First-principles data

When AlB7N8 in Pmm2 (at 3 GPa) is calculated with HSE06@PBE, the calculated energy gap is 3.3 eV.

When Zr$_{3}$Si$_{3}$N$_{8}$ in R3 is calculated with HSE06@PBE, the calculated energy gap is 3.9 eV.

We ran hybrid DFT (HSE06) on Mg3ZnSe4 in Cmmm and found that its calculated energy gap is 1.3 eV.

When KAlMo2O8 in P-3m1 (at 1.5 GPa) is calculated with HSE06@PBE, the calculated energy gap is 5.8 eV.

When CrO3 in Ama2 is calculated with hybrid DFT (HSE06), the calculated energy gap is 3.1 eV. Experimentally, CrO3 (Ama2) has an optical gap of 2.0 eV (crystalline).

We ran TPSS on Pd in Fm$\bar{3}$m and found that its calculated energy gap is 0.0 eV. When it is measured, the band gap is 0 eV (a metal, no gap).

We ran GW (G0W0@PBEsol) on anatase-type ZrO$_{2}$ and found that its calculated energy gap is 5.7 eV. In experiments on ZrO2 (phase not stated), the band gap is 5.8 eV (gate oxide).

We ran HSE06@PBE on ordered InSe$_{0.75}$S$_{0.25}$ in P3m1 and found that its calculated energy gap is 1.1 eV.

We ran DFT (r2SCAN) on a 2D sheet of Al$_{2}$BN$_{3}$ (under an in-plane biaxial strain of +2%) and found that its calculated energy gap is 3.6 eV.

We ran PBE+D3(BJ) on Al4Te2SeS in Cm and found that its calculated energy gap is 0.8 eV.

When Ge$_{2}$N$_{2}$O in Cmc2$_{1}$ (same cell size and shape as Ti$_{2}$N$_{2}$O) is calculated with hybrid DFT (HSE06), the calculated energy gap is 2.7 eV.

We ran DFT (PBE) on Ti$_{2}$CoNi$_{3}$Si$_{6}$ in Amm2 (ε_[001] = +3%, uniaxial) and found that its calculated energy gap is 0.0 eV.

When K$_{2}$GaBO$_{4}$ in F$\bar{4}$3m is calculated with HSE06@PBE, the calculated energy gap is 5.2 eV.

When TaNiSi$_{2}$ in Pmn2$_{1}$ is calculated with DFT (PBE), the calculated energy gap is 0.0 eV.

We ran DFT (PBE) on TaNbC in P2/m (under biaxial strain of -0.5% in the (001) plane) and found that its calculated energy gap is 0.0 eV.

When GeHf2N4 in P21/m (at 5 GPa) is calculated with HSE06@PBE, the calculated energy gap is 2.8 eV.

We ran r2SCAN+rVV10 on NiPtFe₂B₂ in Fmm2 and found that its calculated energy gap is 0.0 eV.

When ordered Ga$_{0.5}$Al$_{0.5}$As in P3m1 is calculated with HSE06@PBE, the calculated energy gap is 1.4 eV.

We ran GW (G0W0@PBE) on SrMg2N2 in P-3m1 (-3.6% biaxial strain in the (0001) plane) and found that its calculated energy gap is 2.6 eV.

When ScGa2AlSe6 in R3 is calculated with PBE0, the calculated energy gap is 2.2 eV.

When TaO$_{2}$F in P4$_{2}$/mmc (under 6 GPa pressure) is calculated with HSE06@PBE, the calculated energy gap is 4.0 eV. Measurements on TaO2F (Pm-3m) at ambient pressure find an optical gap of 4.1 eV (powder, diffuse reflectance).

When Cd$_{2}$AsCl in P3m1 (ε_[0001] = +1%, uniaxial) is calculated with DFT (PBEsol), the calculated energy gap is 0.0 eV.

We ran LAK on Sc2LuAlO6 in P-6m2 (at 6 GPa) and found that its calculated energy gap is 4.2 eV.

When Hf$_{3}$SnO$_{8}$ in P2/m (under 3 GPa pressure) is calculated with WC, the calculated energy gap is 2.9 eV.

We ran PBE+D3 on Cu2AuAg in Pmm2 (+1% biaxial strain in the (001) plane) and found that its calculated energy gap is 0.0 eV.

When InAlO$_{3}$ in Cm (under biaxial strain of -1% in the (010) plane) is calculated with DFT (PBE), the calculated energy gap is 2.0 eV.

When Na$_{5}$LiF$_{6}$ in C2/m (uniaxial strain ∥ [100]: -1.5%, transverse dimensions constant) is calculated with HSE06@PBE, the calculated energy gap is 8.6 eV.

When CrFePt3Ni3 in P-4m2 is calculated with MS2, the calculated energy gap is 0.0 eV.

When ordered Si$_{0.5}$Sn$_{0.5}$ in P6$_{3}$mc (ε_[1$\bar{1}$00] = +1%, uniaxial) is calculated with B3PW91, the calculated energy gap is 1.1 eV.

We ran hybrid DFT (HSE06) on AlBN$_{2}$ in P$\bar{6}$m2 and found that its calculated energy gap is 3.5 eV.

When wurtzite ZnS in P6$_{3}$mc (input structure: wurtzite (B4)) is calculated with B3PW91, the calculated energy gap is 3.4 eV. Experimentally, ZnS (P63mc) has a band gap of 3.91 eV (2H, 2 K, gap at Gamma).

When a 2D sheet of Bi$_{5}$SbSeTe$_{8}$ (under an in-plane biaxial strain of -2%) is calculated with DFT (PBEsol), the calculated energy gap is 0.8 eV.